an O vacancy with added NH near the a-HfO2/a-InGaZn4O7 interface (z = 0.2 Å into amorphous HfO2, with z = 0 at interface 1) was studied in DFT (r2SCAN) (remark: one site in one model; the glass itself may hold the carrier; the passivant doesn't stay bonded at the defect; includes a wider rearrangement of the stack; the same calculation in HSE06 missed its lab check), where its (+3/0) charge transition level above the VBM of amorphous InGaZn4O7 equals 1.03 eV.

an O vacancy with added H near the interface of amorphous Al2O3 on amorphous InGaZn4O7 (0.1 Å into the amorphous Al2O3 from interface 1) was studied in DFT (r2SCAN) (remark: one site in one model; one charge is only metastable; the glass itself may hold the carrier; the passivant doesn't stay bonded at the defect; includes a wider rearrangement of the stack; its depth differs with its charge; the same calculation in HSE06 missed its lab check), where its (+2/+1) charge transition level above the VBM of amorphous InGaZn4O7 equals -0.46 eV.